| Crystal | Space group | System | Method | Remark | Change in net magnetic moment per vacancy [μ_B] |
|---|---|---|---|---|---|
| Zr15Ag2Hg2Sb | R-3m | neutral vacancy on the Zr sublattice | r2SCAN+rVV10 | - | 0.00 |
| V2W10N13 | I4/mmm | neutral vacancy on the N sublattice | DFT (r2SCAN) | - | 0.00 |
| MnV2O3 | C2/m | neutral vacancy on the Mn sublattice | DFT (r2SCAN) | - | 4.29 |
| NaBiTeSe | R3m | neutral vacancy on the Bi sublattice | r2SCAN+rVV10 | - | 1 |
| Sc3Al5O12 | Ia-3d | neutral vacancy on the Sc sublattice | DFT (r2SCAN) | - | 3 |
| CuCoS2 | I-42d | neutral vacancy on the Cu sublattice | DFT (r2SCAN) | - | 0.90 |
| AgCuCdGeSe4 | I-4 | neutral vacancy on the Cd sublattice | r2SCAN+rVV10 | - | 0.00 |
| LiHfRh4Ga2 | P4/mmm | neutral vacancy on the Ga sublattice | DFT (r2SCAN) | - | 0.00 |
| K3Sr16Sm5As2S22 | C2/m | neutral vacancy on the S sublattice | r2SCAN+rVV10 | 4f moments left out | 0.98 |
| Lu2CdSe4 | Fd-3m | neutral vacancy on the Se sublattice | r2SCAN+rVV10 | - | 0.00 |
| PbPa2O6 | P-31m | neutral vacancy on the O sublattice | DFT (r2SCAN) | - | 0.00 |
| LiRh6In5 | C2/m | neutral Li vacancy | DFT (r2SCAN) | - | 0.00 |
| Hf2ON2 | P1 | neutral Hf vacancy | DFT (r2SCAN) | - | 0.00 |
| manganese bismuth selenide | C2/m | neutral vacancy on the Bi sublattice | r2SCAN+rVV10 | - | 0.59 |
| ordered Cd0.5Zn0.5P2 | P4_1 | neutral vacancy on the Cd sublattice | r2SCAN+rVV10 | - | 2 |
| Ag8Ru8O27 | C222 | neutral vacancy on the O sublattice | DFT (r2SCAN) | - | 0.00 |
| NaBe2AlO4 | R-3m | neutral O vacancy | DFT (r2SCAN) | - | 0.00 |
| BaIrGe3 | I4mm | neutral vacancy on the Ba sublattice | DFT (r2SCAN) | - | 0.00 |
| Ca3Pr4C2Br10 | P-1 | neutral vacancy on the Pr sublattice | r2SCAN+rVV10 | 4f moments left out | 1 |
| Mn2InN | I4/mmm | neutral vacancy on the In sublattice | DFT (r2SCAN) | - | 1.37 |
| Sr6MgFe2WO14 | P4/n | neutral O vacancy | DFT (r2SCAN) | - | 2.08 |
| TiPt5Si | P4/mmm | neutral vacancy on the Pt sublattice | DFT (LDA) | - | 0.00 |
| Zr4TaN5 | I4/mmm | neutral N vacancy | DFT (r2SCAN) | - | 0.00 |
| Cu3HfSe4 | P-43m | neutral vacancy on the Se sublattice | DFT (r2SCAN) | - | 0.00 |
| Li3Mn2TaO6 | Fddd | neutral vacancy on the O sublattice | r2SCAN+U | - | 0.00 |
| Co2AlGe | Fm-3m | neutral Co vacancy | DFT (r2SCAN) | - | -2.02 |
| SrCu2ThS4 | P2/m | neutral vacancy on the S sublattice | DFT (r2SCAN) | - | 0.00 |
| Sr7Al2Se9 | P312 | neutral vacancy on the Se sublattice | r2SCAN+rVV10 | - | 0.00 |
| Zn2Mn6Sb16O33 | P1 | neutral vacancy on the O sublattice | r2SCAN+U | - | 0.00 |
| TiVGaC | Pnma | neutral vacancy on the C sublattice | DFT (r2SCAN) | - | 0.88 |
| FeV3N4 | P-6m2 | neutral N vacancy | DFT (r2SCAN) | - | 0.00 |
| K3Li4Ba4Zn4GaF24 | R3m | neutral vacancy on the Zn sublattice | DFT (r2SCAN) | - | 0.00 |